Relaxed structures from a DFT study of these cases:
- a Ga dangling bond (backed by three N) with added Br near the interface of Si3N4 on the polar faces of GaN
- a Ga dangling bond (backed by three N) near the interface of Si3N4 on the polar faces of GaN

They can include metastable forms and reference structures, such as a clean host or a free molecule. Learned potentials proposed many of the starting structures, and made any amorphous part.

A periodic cell (BrGa75H20N146Si50, charge +2), relaxed in r2SCAN:
292
Lattice="11.4786 0 0 -0.4415 11.4701 0 -0.2932 -0.2245 23.9293" pbc="T T T"
H 7.217 10.308 0.017
N 10.159 1.235 0.443
N 0.028 6.635 0.542
N 9.181 4.406 0.686
N 6.99 1.97 0.786
N 3.839 2.72 0.842
N 0.756 3.572 0.841
N 6.133 4.987 0.764
N 2.168 8.862 0.81
N 10.536 9.639 0.761
N 4.3 11.098 0.785
N 1.683 0.447 0.876
N 3.052 5.78 0.89
N 8.3 7.357 0.916
N 5.262 8.084 0.874
N 7.412 10.408 1.002
Ga 8.733 2.505 1.252
Ga 10.125 7.847 1.339
Ga 9.226 10.972 1.303
Ga 6.532 0.279 1.447
Ga 0.381 1.696 1.366
Ga 5.696 3.178 1.407
Ga 10.942 4.883 1.42
Ga 4.768 6.273 1.404
Ga 1.767 7.046 1.36
Ga 0.834 10.172 1.367
Ga 3.39 0.911 1.461
Ga 2.574 4.073 1.467
Ga 7.849 5.567 1.459
Ga 6.997 8.617 1.547
Ga 3.918 9.34 1.482
N 0.353 1.745 3.329
N 8.796 2.511 3.256
N 10.963 4.839 3.332
N 1.69 7.091 3.331
N 10.104 7.849 3.295
N 0.813 10.128 3.336
N 9.218 10.94 3.276
N 6.534 0.201 3.392
N 3.471 0.952 3.4
N 5.654 3.265 3.359
N 2.569 4.011 3.399
N 7.875 5.554 3.372
N 4.81 6.32 3.363
N 7.002 8.613 3.447
N 3.91 9.366 3.396
Ga 7.015 2.001 3.946
Ga 1.679 0.453 3.977
Ga 10.082 1.236 3.975
Ga 3.903 2.741 4.018
Ga 0.796 3.519 3.983
Ga 9.208 4.272 3.976
Ga 6.103 5.037 4.006
Ga 3.024 5.816 3.974
Ga -0.057 6.607 4.007
Ga 8.351 7.339 4.007
Ga 5.232 8.086 4.042
Ga 2.123 8.864 3.997
Ga 10.523 9.649 3.953
Ga 7.457 10.426 3.989
Ga 4.347 11.157 4.042
N 1.685 0.458 5.946
N 10.085 1.224 5.931
N 7.013 1.993 5.907
N 0.805 3.52 5.929
N 9.214 4.279 5.924
N 6.116 5.042 5.943
N 3.023 5.814 5.93
N 8.344 7.346 5.946
N 2.129 8.87 5.937
N 10.522 9.646 5.907
N 7.459 10.411 5.936
N 3.902 2.749 5.966
N -0.065 6.587 5.95
N 5.231 8.092 5.971
N 4.346 11.159 5.985
Ga 6.575 0.213 6.562
Ga 3.448 0.967 6.591
Ga 0.367 1.743 6.582
Ga 8.764 2.498 6.572
Ga 5.687 3.252 6.558
Ga 2.569 4.036 6.567
Ga 10.977 4.795 6.579
Ga 7.885 5.558 6.553
Ga 4.785 6.301 6.588
Ga 1.711 7.087 6.581
Ga 10.101 7.879 6.587
Ga 7.006 8.626 6.562
Ga 3.893 9.359 6.574
Ga 0.802 10.137 6.574
Ga 9.217 10.912 6.589
N 6.576 0.201 8.518
N 0.368 1.747 8.545
N 8.759 2.503 8.525
N 5.692 3.249 8.505
N 2.566 4.038 8.521
N 10.993 4.794 8.533
N 7.884 5.569 8.491
N 4.789 6.285 8.537
N 1.718 7.088 8.525
N 10.107 7.901 8.537
N 6.998 8.629 8.508
N 3.891 9.335 8.511
N 0.805 10.118 8.534
N 3.452 0.967 8.565
N 9.221 10.911 8.551
Ga 1.649 0.425 9.148
Ga 3.916 2.801 9.114
Ga 9.207 4.303 9.118
Ga 6.137 5.024 9.143
Ga -0.054 6.603 9.128
Ga 8.335 7.356 9.111
Ga 5.239 8.077 9.124
Ga 4.366 11.11 9.07
Ga 10.079 1.231 9.175
Ga 6.999 1.982 9.168
Ga 0.833 3.517 9.218
Ga 3.014 5.806 9.188
Ga 2.133 8.86 9.195
Ga 7.453 10.398 9.171
Ga 10.541 9.672 9.26
N 9.204 4.341 11.046
N 8.346 7.379 11.03
N 4.335 11.058 11.009
N 1.657 0.394 11.104
N 10.064 1.246 11.12
N 6.997 1.962 11.144
N 3.919 2.8 11.071
N 6.147 4.99 11.102
N 3.011 5.798 11.149
N -0.055 6.635 11.052
N 5.249 8.046 11.068
N 7.435 10.398 11.144
N 0.841 3.521 11.231
N 2.146 8.837 11.165
Ga 3.471 0.938 11.325
N 10.549 9.736 11.3
Ga 10.967 4.866 11.642
Ga 6.488 0.158 11.708
Ga 8.781 2.566 11.692
Ga 7.879 5.626 11.705
Ga 4.807 6.255 11.697
Ga 10.091 7.895 11.724
Ga 7.004 8.593 11.693
Ga 3.933 9.28 11.719
Ga 0.36 1.696 11.81
Ga 5.683 3.223 11.755
Ga 1.677 7.052 11.804
Ga 2.617 4.042 11.904
Ga 9.131 11.002 11.852
Ga 0.912 10.104 11.967
H 0.277 1.452 13.354
N 6.128 -0.004 13.55
N 8.965 2.948 13.55
Br 3.355 1.145 13.611
N 10.797 5.203 13.579
N 8.079 5.777 13.63
N 5.012 6.124 13.609
N 9.996 7.816 13.627
N 6.984 8.296 13.592
N 1.415 7.108 13.74
N 4.045 8.703 13.736
N 2.993 4.281 13.838
N 9.041 -0.006 13.937
N 5.633 3.179 13.882
H -0.016 4.532 13.993
N 1.486 9.782 13.985
H 6.605 3.444 14.08
Si 9.157 4.574 14.075
H 4.251 9.646 14.106
Si 8.398 7.423 14.15
Si 5.492 7.643 14.193
Si -0.22 6.834 14.266
Si 4.615 4.664 14.38
H 0.472 2.647 14.469
Si 2.373 8.343 14.481
H 9.337 10.963 14.484
Si 5.626 1.342 14.575
Si 6.978 11.168 14.625
Si 8.85 1.711 14.711
N 0.556 3.407 15.149
N 7.273 1.371 15.289
Si 2.161 3.938 15.303
Si 0.844 10.573 15.295
N 1.484 0.776 15.643
N 9.214 4.337 15.745
N 10.627 10.632 15.732
N 10.094 1.841 15.934
N 5.694 7.657 15.906
N 8.469 7.854 15.862
N 6.601 10.178 15.947
N 4.706 0.503 16.008
N 3.313 2.77 15.954
N -0.383 6.793 16.022
N 4.728 4.83 16.117
Si 10.616 3.463 16.178
N 2.815 8.042 16.174
Si -0.146 0.786 16.352
Si 3.014 1.168 16.353
H 9.044 5.124 16.356
N 1.958 5.277 16.422
Si 7.045 8.587 16.452
Si 9.801 7.58 16.908
Si 4.383 7.93 16.908
N 1.261 9.983 16.923
Si 4.556 3.359 17.028
Si 5.305 10.872 16.962
H 6.433 2.066 17.097
Si 3.453 5.408 17.226
Si 0.49 5.76 17.171
Si -0.381 10.178 17.345
N 4.241 9.583 17.53
N 11.08 4.204 17.623
Si 2.503 9.156 17.628
N 5.691 2.342 17.75
H 6.814 6.035 17.84
N 2.578 1.351 17.99
N 10.282 8.898 17.975
N -0.147 0.296 18.063
N 9.402 6.424 18.098
N 4.071 6.709 18.116
N 6.877 0.116 18.21
N 3.5 4.017 18.232
N 7.08 8.76 18.167
H 1.906 0.673 18.329
N 0.605 6.747 18.608
H 8.757 2.124 18.659
Si 7.93 5.979 18.798
Si 7.383 10.344 18.911
Si 2.67 2.741 18.978
N 9.647 2.193 19.147
Si 10.066 3.873 19.064
Si 5.927 1.252 19.191
N 8.361 4.415 19.341
Si 10.565 6.507 19.388
N 2.114 8.841 19.357
Si 10.353 0.671 19.467
N 8.977 10.655 19.548
Si 6.503 8.113 19.734
Si 10.106 9.284 19.677
Si 4.28 6.274 19.843
N 4.981 -0.075 19.97
N 1.297 3.024 19.994
Si 1.607 7.262 19.962
N 3.822 2.299 20.139
N 10.937 4.971 20.085
N 5.433 4.896 20.166
N 2.569 5.854 20.285
N 7.503 6.848 20.255
N 9.897 7.756 20.343
N 4.895 7.914 20.292
N 6.638 9.738 20.338
N 6.408 2.471 20.38
Si 7.128 4.033 20.448
N 2.142 0.312 20.525
Si 1.13 4.652 20.632
N -0.024 9.873 20.626
Si 1.72 10.057 20.603
Si 3.776 0.735 20.808
Si 4.902 3.368 20.772
Si 4.784 9.722 20.828
Si 1.126 1.584 21.077
H -0.386 10.683 21.146
N 10.989 0.92 21.165
Si 8.69 7.357 21.491
H 0.174 8.233 21.541
N 0.704 7.361 21.573
N 3.139 9.871 21.693
Si 7.263 10.088 21.933
N 8.359 0.281 22.158
N 7.365 4.299 22.18
N 0.779 4.826 22.337
N 8.203 8.734 22.334
N 4.517 3.642 22.424
N 9.548 6.013 22.368
N 5.531 10.142 22.42
H 7.561 0.812 22.532
N 4.081 0.939 22.481
Si 9.798 1.255 22.517
N 10.122 3.031 22.521
N 1.673 2.288 22.559
H 5.498 6.121 22.559
Si -0.166 6.234 22.66
Si 8.97 4.389 22.845
Si 5.792 4.727 22.949
Si 4.054 10.829 22.971
Si 3.433 2.405 23.054
Si 0.373 3.347 23.051
H 1.938 8.631 23.717
H 10.163 9.392 23.67
H 7.948 7.289 23.836
H 5.011 7.918 23.784

A periodic cell (BrGa75H20N146Si50), relaxed in r2SCAN:
292
Lattice="11.4786 0 0 -0.4415 11.4701 0 -0.2932 -0.2245 23.9293" pbc="T T T"
H 7.225 10.309 0.017
N 10.159 1.236 0.444
N 0.03 6.634 0.545
N 9.183 4.408 0.688
N 1.685 0.437 0.832
N 6.993 1.971 0.792
N 3.838 2.719 0.843
N 0.759 3.572 0.84
N 6.135 4.988 0.768
N 2.168 8.86 0.816
N 10.537 9.638 0.767
N 4.302 11.096 0.785
N 3.058 5.781 0.852
N 8.304 7.359 0.919
N 5.264 8.083 0.879
N 7.414 10.408 1.003
Ga 8.738 2.505 1.245
Ga 10.133 7.844 1.337
Ga 9.23 10.974 1.3
Ga 6.529 0.279 1.44
Ga 3.372 0.905 1.447
Ga 0.403 1.683 1.351
Ga 5.692 3.178 1.399
Ga 10.948 4.882 1.416
Ga 4.752 6.267 1.4
Ga 1.784 7.033 1.35
Ga 0.84 10.185 1.367
Ga 2.583 4.092 1.456
Ga 7.848 5.566 1.456
Ga 6.998 8.617 1.544
Ga 3.917 9.34 1.479
N 0.355 1.745 3.326
N 8.798 2.511 3.257
N 10.965 4.839 3.332
N 1.691 7.091 3.333
N 10.105 7.849 3.298
N 0.813 10.125 3.342
N 9.22 10.94 3.277
N 6.535 0.2 3.391
N 3.474 0.951 3.396
N 5.655 3.266 3.358
N 2.571 4.008 3.397
N 7.877 5.554 3.374
N 4.815 6.321 3.368
N 7.004 8.614 3.447
N 3.911 9.365 3.397
Ga 7.016 2.002 3.938
Ga 1.68 0.452 3.968
Ga 10.088 1.238 3.971
Ga 3.902 2.74 4.01
Ga 0.8 3.516 3.976
Ga 9.211 4.272 3.974
Ga 6.103 5.037 4.004
Ga 3.026 5.814 3.965
Ga -0.052 6.607 4.004
Ga 8.352 7.339 4.006
Ga 5.233 8.084 4.04
Ga 2.121 8.861 3.994
Ga 10.527 9.648 3.953
Ga 7.459 10.427 3.986
Ga 4.345 11.159 4.037
N 1.685 0.458 5.943
N 10.085 1.224 5.932
N 7.014 1.993 5.904
N 0.804 3.52 5.927
N 9.215 4.279 5.924
N 6.118 5.042 5.943
N 3.024 5.815 5.927
N 8.344 7.347 5.946
N 2.131 8.87 5.938
N 10.521 9.645 5.909
N 7.46 10.411 5.936
N 3.904 2.75 5.962
N -0.066 6.587 5.951
N 5.233 8.093 5.972
N 4.348 11.158 5.983
Ga 6.575 0.214 6.561
Ga 3.449 0.968 6.587
Ga 0.369 1.743 6.58
Ga 8.764 2.497 6.571
Ga 5.686 3.251 6.556
Ga 2.57 4.036 6.563
Ga 10.979 4.794 6.58
Ga 7.886 5.557 6.554
Ga 4.785 6.301 6.586
Ga 1.713 7.087 6.581
Ga 10.102 7.879 6.589
Ga 7.006 8.627 6.564
Ga 3.894 9.36 6.574
Ga 0.804 10.137 6.574
Ga 9.218 10.912 6.591
N 6.577 0.202 8.515
N 0.368 1.747 8.543
N 8.759 2.503 8.523
N 5.693 3.249 8.501
N 2.565 4.039 8.515
N 10.994 4.794 8.532
N 7.884 5.57 8.491
N 4.79 6.286 8.534
N 1.718 7.09 8.524
N 10.107 7.902 8.539
N 6.998 8.63 8.509
N 3.89 9.335 8.509
N 0.805 10.118 8.532
N 3.453 0.968 8.557
N 9.221 10.91 8.552
Ga 1.652 0.425 9.149
Ga 3.915 2.803 9.117
Ga 9.208 4.304 9.122
Ga 6.136 5.023 9.149
Ga -0.053 6.603 9.132
Ga 8.335 7.356 9.115
Ga 5.238 8.078 9.129
Ga 4.364 11.111 9.072
Ga 10.079 1.232 9.178
Ga 6.997 1.983 9.174
Ga 0.836 3.518 9.222
Ga 3.013 5.806 9.193
Ga 2.133 8.861 9.203
Ga 7.453 10.399 9.178
Ga 10.543 9.674 9.27
N 9.204 4.341 11.046
N 8.346 7.379 11.03
N 4.337 11.058 11.003
N 1.657 0.392 11.097
N 10.061 1.244 11.118
N 6.995 1.963 11.144
N 3.919 2.805 11.061
N 6.146 4.989 11.1
N 3.009 5.8 11.141
N -0.054 6.635 11.052
N 5.248 8.048 11.066
N 7.434 10.398 11.147
N 0.841 3.521 11.226
N 2.147 8.839 11.167
Ga 3.474 0.945 11.334
N 10.55 9.738 11.304
Ga 10.97 4.865 11.649
Ga 6.484 0.16 11.719
Ga 8.779 2.566 11.697
Ga 7.875 5.625 11.713
Ga 4.802 6.254 11.707
Ga 10.092 7.894 11.732
Ga 7.002 8.591 11.7
Ga 3.934 9.283 11.733
Ga 0.364 1.694 11.808
Ga 5.675 3.221 11.774
Ga 1.68 7.051 11.817
Ga 2.616 4.046 11.93
Ga 9.129 11.003 11.867
Ga 0.918 10.105 11.99
H 0.273 1.436 13.346
N 8.971 2.946 13.549
N 6.125 -0.008 13.553
Br 3.354 1.112 13.596
N 10.804 5.201 13.581
N 8.086 5.774 13.629
N 5.015 6.125 13.604
N 9.996 7.818 13.629
N 6.986 8.291 13.591
N 1.408 7.119 13.737
N 4.044 8.708 13.735
N 2.97 4.29 13.817
N 9.04 -0.007 13.939
N 5.617 3.177 13.87
H -0.007 4.532 14.003
N 1.484 9.793 13.987
H 6.584 3.445 14.087
Si 9.162 4.573 14.076
H 4.249 9.646 14.116
Si 8.399 7.42 14.151
Si 5.49 7.634 14.195
Si -0.214 6.838 14.267
Si 4.575 4.668 14.367
H 0.47 2.631 14.474
Si 2.365 8.346 14.488
H 9.335 10.966 14.491
Si 5.595 1.329 14.594
Si 6.971 11.173 14.632
Si 8.843 1.714 14.719
N 0.561 3.396 15.145
N 7.266 1.374 15.286
Si 2.185 3.906 15.285
Si 0.852 10.587 15.299
N 1.482 0.786 15.644
N 9.218 4.331 15.742
N 10.631 10.634 15.733
N 10.093 1.837 15.934
N 3.343 2.743 15.934
N 5.692 7.659 15.906
N 8.467 7.853 15.861
N 4.691 0.469 16.01
N -0.387 6.79 16.02
N 6.603 10.179 15.951
N 4.708 4.833 16.104
Si 10.624 3.458 16.174
N 2.81 8.049 16.171
Si -0.138 0.789 16.354
Si 3.015 1.171 16.374
H 9.051 5.116 16.357
N 1.951 5.257 16.41
Si 7.041 8.589 16.452
Si 9.801 7.579 16.907
Si 4.376 7.929 16.907
N 1.266 9.99 16.927
Si 4.545 3.351 17.02
Si 5.287 10.861 16.964
H 6.422 2.068 17.085
Si 3.444 5.396 17.218
Si 0.499 5.752 17.163
Si -0.377 10.18 17.344
N 11.075 4.202 17.621
Si 2.513 9.158 17.623
N 4.255 9.565 17.56
N 5.716 2.382 17.758
H 6.808 6.037 17.844
N 2.591 1.346 18.009
N 10.284 8.899 17.972
N -0.156 0.295 18.063
N 9.395 6.423 18.093
N 4.062 6.701 18.111
N 6.879 0.119 18.206
N 3.503 4.019 18.238
N 7.087 8.759 18.167
H 2.009 0.627 18.41
N 0.604 6.744 18.601
H 8.752 2.124 18.655
Si 7.925 5.981 18.8
Si 7.379 10.347 18.905
Si 2.67 2.748 18.974
N 9.64 2.194 19.148
Si 10.062 3.875 19.062
Si 5.936 1.273 19.173
N 8.353 4.416 19.342
Si 10.563 6.504 19.379
N 2.108 8.843 19.359
Si 10.351 0.671 19.464
N 8.975 10.654 19.55
Si 6.497 8.113 19.73
Si 10.107 9.282 19.676
Si 4.273 6.27 19.835
N 4.979 -0.058 19.965
N 1.281 3.026 19.984
Si 1.603 7.264 19.958
N 10.922 4.972 20.085
N 3.793 2.317 20.171
N 5.431 4.9 20.185
N 2.562 5.856 20.288
N 7.498 6.85 20.255
N 9.9 7.754 20.337
N 4.892 7.913 20.29
N 6.633 9.741 20.332
N 6.399 2.47 20.397
Si 7.116 4.035 20.447
N 2.14 0.311 20.541
Si 1.117 4.652 20.625
N -0.028 9.877 20.626
Si 1.719 10.057 20.606
Si 3.775 0.745 20.809
Si 4.899 3.369 20.779
Si 4.781 9.731 20.816
Si 1.128 1.593 21.074
H -0.387 10.691 21.141
N 10.988 0.927 21.164
Si 8.69 7.361 21.481
H 0.167 8.232 21.538
N 0.706 7.366 21.579
N 3.142 9.871 21.693
Si 7.261 10.088 21.926
N 8.361 0.282 22.157
N 7.366 4.304 22.183
N 0.77 4.83 22.332
N 8.205 8.738 22.329
N 4.522 3.644 22.435
N 9.545 6.022 22.373
N 5.532 10.145 22.417
H 7.558 0.82 22.505
N 4.082 0.94 22.486
Si 9.8 1.258 22.512
N 10.119 3.033 22.526
N 1.676 2.303 22.551
H 5.503 6.13 22.571
Si -0.166 6.238 22.655
Si 8.97 4.394 22.842
Si 5.792 4.731 22.949
Si 0.378 3.353 23.049
Si 4.054 10.829 22.966
Si 3.43 2.409 23.051
H 1.936 8.632 23.723
H 10.169 9.393 23.675
H 7.956 7.287 23.838
H 5.009 7.914 23.788

A periodic cell (BrGa75H20N146Si50, charge +1, net moment 1 μB), relaxed in HSE06:
292
Lattice="11.4786 0 0 -0.4415 11.4701 0 -0.2932 -0.2245 23.9293" pbc="T T T"
H 7.221 10.301 0.019
N 10.16 1.236 0.444
N 0.028 6.635 0.54
N 9.184 4.409 0.685
N 6.994 1.969 0.812
N 3.839 2.719 0.843
N 0.761 3.571 0.838
N 6.135 4.988 0.767
N 2.167 8.86 0.825
N 10.537 9.638 0.777
N 4.303 11.094 0.781
N 1.686 0.437 0.853
N 3.056 5.779 0.875
N 8.305 7.36 0.923
N 5.265 8.082 0.889
N 7.414 10.404 1.003
Ga 8.739 2.505 1.247
Ga 10.132 7.844 1.343
Ga 9.228 10.972 1.302
Ga 6.53 0.274 1.444
Ga 3.375 0.905 1.448
Ga 0.404 1.684 1.353
Ga 5.692 3.178 1.403
Ga 10.95 4.881 1.412
Ga 4.753 6.266 1.407
Ga 1.781 7.033 1.354
Ga 0.839 10.184 1.377
Ga 2.582 4.088 1.461
Ga 7.848 5.567 1.455
Ga 3.917 9.339 1.483
Ga 6.999 8.616 1.551
N 0.352 1.743 3.33
N 8.799 2.509 3.26
N 10.964 4.837 3.331
N 1.688 7.088 3.339
N 10.104 7.845 3.303
N 9.218 10.938 3.281
N 6.534 0.195 3.396
N 3.476 0.948 3.4
N 5.654 3.264 3.364
N 2.569 4.003 3.403
N 7.877 5.551 3.374
N 4.815 6.318 3.376
N 3.911 9.362 3.403
N 0.812 10.122 3.352
N 7.004 8.611 3.454
Ga 7.016 1.998 3.933
Ga 1.68 0.45 3.963
Ga 10.086 1.235 3.97
Ga 3.901 2.736 4.012
Ga 0.798 3.514 3.976
Ga 9.21 4.27 3.971
Ga 6.104 5.034 4.004
Ga 3.024 5.811 3.961
Ga -0.053 6.603 4.005
Ga 8.351 7.335 4.007
Ga 5.232 8.081 4.042
Ga 2.121 8.858 3.997
Ga 10.525 9.645 3.954
Ga 7.458 10.424 3.988
Ga 4.345 11.155 4.039
N 1.684 0.453 5.944
N 10.083 1.218 5.933
N 7.013 1.986 5.905
N 0.802 3.515 5.931
N 9.213 4.274 5.925
N 6.118 5.037 5.947
N 3.023 5.809 5.93
N 2.13 8.864 5.944
N 10.519 9.64 5.914
N 7.458 10.405 5.941
N 3.903 2.743 5.97
N -0.067 6.582 5.954
N 8.342 7.341 5.951
N 5.232 8.087 5.977
N 4.347 11.152 5.988
Ga 6.574 0.208 6.557
Ga 3.447 0.959 6.582
Ga 0.366 1.736 6.572
Ga 8.763 2.492 6.565
Ga 5.688 3.246 6.55
Ga 2.568 4.031 6.556
Ga 10.975 4.79 6.573
Ga 7.885 5.552 6.552
Ga 4.784 6.295 6.582
Ga 1.71 7.08 6.576
Ga 10.1 7.874 6.586
Ga 7.005 8.621 6.562
Ga 3.893 9.353 6.573
Ga 0.802 10.132 6.568
Ga 9.216 10.906 6.589
N 6.575 0.194 8.519
N 0.364 1.737 8.541
N 8.758 2.496 8.523
N 5.694 3.243 8.502
N 2.564 4.03 8.52
N 10.988 4.789 8.532
N 7.881 5.563 8.495
N 4.786 6.277 8.539
N 1.715 7.08 8.528
N 10.104 7.894 8.541
N 6.995 8.622 8.513
N 3.889 9.326 8.514
N 0.802 10.11 8.533
N 3.451 0.955 8.563
N 9.217 10.902 8.555
Ga 1.647 0.416 9.141
Ga 3.918 2.788 9.091
Ga 9.203 4.296 9.115
Ga 6.135 5.017 9.142
Ga -0.057 6.596 9.126
Ga 8.333 7.349 9.111
Ga 5.236 8.069 9.125
Ga 4.366 11.1 9.068
Ga 10.076 1.223 9.171
Ga 6.998 1.974 9.164
Ga 0.826 3.509 9.197
Ga 3.011 5.8 9.181
Ga 2.13 8.853 9.193
Ga 7.45 10.39 9.174
Ga 10.54 9.665 9.262
N 9.202 4.332 11.045
N 8.342 7.37 11.03
N 4.335 11.043 11.01
N 1.656 0.383 11.097
N 10.059 1.237 11.117
N 6.994 1.955 11.143
N 3.926 2.785 11.05
N 6.143 4.983 11.106
N -0.059 6.627 11.052
N 5.244 8.032 11.071
N 0.834 3.512 11.215
N 3.006 5.788 11.155
N 2.143 8.827 11.165
N 7.43 10.388 11.151
Ga 3.471 0.919 11.319
N 10.547 9.729 11.304
Ga 10.962 4.86 11.64
Ga 6.484 0.152 11.716
Ga 8.778 2.557 11.693
Ga 5.682 3.214 11.75
Ga 7.88 5.618 11.708
Ga 4.805 6.244 11.704
Ga 10.086 7.886 11.728
Ga 6.999 8.58 11.697
Ga 3.928 9.268 11.723
Ga 0.359 1.684 11.797
Ga 2.617 4.015 11.821
Ga 1.668 7.05 11.811
Ga 9.128 10.994 11.854
Ga 0.912 10.095 11.978
H 0.279 1.465 13.348
N 8.956 2.943 13.549
N 6.122 0.009 13.556
Br 3.343 1.204 13.587
N 10.795 5.191 13.577
N 8.072 5.762 13.63
N 4.97 6.114 13.624
N 9.989 7.799 13.627
N 6.973 8.266 13.589
N 1.415 7.09 13.747
N 4.037 8.694 13.735
N 9.036 -0.004 13.944
N 5.637 3.174 13.892
N 3.013 4.251 13.853
H -0.024 4.523 14
N 1.49 9.784 13.983
H 6.618 3.418 14.073
Si 9.155 4.566 14.073
H 4.242 9.631 14.112
Si 8.391 7.405 14.154
Si 5.477 7.637 14.202
Si -0.226 6.825 14.267
Si 4.676 4.656 14.428
H 0.494 2.642 14.497
Si 2.364 8.339 14.494
H 9.331 10.971 14.496
Si 5.617 1.332 14.603
Si 6.971 11.178 14.635
Si 8.851 1.711 14.719
N 0.561 3.416 15.16
N 7.273 1.373 15.294
Si 0.861 10.589 15.293
Si 2.152 3.936 15.382
N 1.492 0.794 15.627
N 9.212 4.332 15.74
N 10.644 10.645 15.724
N 10.108 1.845 15.924
N 3.338 2.787 15.918
N 5.688 7.66 15.908
N 8.461 7.851 15.86
N 6.594 10.181 15.946
N 4.694 0.501 15.994
N -0.393 6.788 16.017
N 4.738 4.84 16.143
Si 10.611 3.468 16.183
N 2.81 8.047 16.177
Si -0.128 0.793 16.349
Si 3.023 1.184 16.347
H 9.042 5.118 16.353
N 1.959 5.291 16.434
Si 7.038 8.592 16.451
Si 9.797 7.583 16.908
Si 4.38 7.948 16.913
N 1.271 10 16.918
Si 4.554 3.361 17.048
Si 5.291 10.877 16.963
H 6.42 2.064 17.095
Si 3.458 5.419 17.247
Si 0.477 5.77 17.178
Si -0.372 10.187 17.338
N 4.245 9.586 17.54
N 11.075 4.218 17.62
Si 2.51 9.164 17.621
N 5.704 2.371 17.759
H 6.816 6.049 17.847
N 2.591 1.383 17.976
N 10.285 8.905 17.961
N -0.146 0.303 18.053
N 9.404 6.426 18.097
N 4.075 6.722 18.123
N 6.865 0.128 18.203
N 3.5 4.026 18.238
N 7.08 8.769 18.164
H 1.999 0.662 18.363
N 0.601 6.759 18.601
H 8.739 2.145 18.713
Si 7.931 5.991 18.806
Si 7.375 10.358 18.9
Si 2.677 2.751 18.986
N 9.659 2.209 19.137
Si 10.066 3.891 19.067
Si 5.919 1.277 19.187
N 8.36 4.426 19.348
Si 10.565 6.518 19.39
N 2.114 8.849 19.35
Si 10.36 0.682 19.46
N 8.976 10.668 19.529
Si 6.502 8.124 19.733
Si 10.104 9.295 19.664
Si 4.281 6.286 19.852
N 4.983 -0.06 19.965
N 1.298 3.04 19.99
Si 1.603 7.272 19.956
N 3.823 2.304 20.149
N 10.935 4.983 20.084
N 5.43 4.906 20.19
N 2.565 5.868 20.279
N 7.499 6.857 20.254
N 9.893 7.771 20.335
N 4.897 7.928 20.293
N 6.638 9.751 20.329
N 6.408 2.484 20.389
N 2.141 0.325 20.516
Si 7.117 4.052 20.452
Si 1.125 4.667 20.631
N -0.023 9.888 20.603
Si 1.722 10.069 20.589
Si 3.775 0.735 20.813
Si 4.907 3.369 20.783
Si 4.786 9.743 20.815
Si 1.133 1.602 21.072
H -0.38 10.699 21.122
N 10.994 0.932 21.16
Si 8.688 7.369 21.482
H 0.153 8.227 21.511
N 0.696 7.365 21.558
N 3.144 9.896 21.676
Si 7.265 10.095 21.925
N 8.37 0.282 22.157
N 7.366 4.311 22.184
N 0.772 4.835 22.333
N 8.197 8.741 22.329
N 4.522 3.641 22.432
N 9.544 6.026 22.366
N 5.534 10.154 22.41
H 7.567 0.823 22.492
N 4.077 0.944 22.485
Si 9.806 1.26 22.518
N 1.679 2.308 22.549
N 10.123 3.035 22.527
H 5.492 6.125 22.57
Si -0.171 6.238 22.651
Si 8.972 4.398 22.844
Si 5.791 4.729 22.95
Si 0.378 3.356 23.048
Si 4.056 10.835 22.964
Si 3.429 2.411 23.054
H 1.932 8.636 23.735
H 10.172 9.393 23.688
H 7.96 7.292 23.844
H 5.012 7.91 23.801
